First-principles data

Within r2SCAN+rVV10, polar orthorhombic (Pca21) ZrO2 with Ni on 6.25% of the cation sites and compensating vacancies on 3.12% of the O sites (no applied stress, one SQS realization with cell contents Zr30Ni2O62) is found to have a mean static relative permittivity at constant strain of 26.8, a static dielectric constant along the long a axis at fixed strain of 20.8, a low-frequency dielectric constant along [010], clamped cell of 26.0 and an ε_cc(0) at fixed strain, c being the polar axis of 33.5.
Within LDA, polar orthorhombic Hf0.5Zr0.5O2 whose cation sites are 12.5% Gd and 6.25% Ti, with 3.12% of the O sites vacant to compensate (no applied stress, one SQS realization with cell contents Hf13Zr13Gd4Ti2O62) (remark: the polar phase is strongly distorted) is found to have a mean static relative permittivity at constant strain of 24.9, a static dielectric constant along the long a axis at fixed strain of 21.5, a low-frequency dielectric constant along [010], clamped cell of 25.9 and an ε_cc(0) at fixed strain, c being the polar axis of 27.3.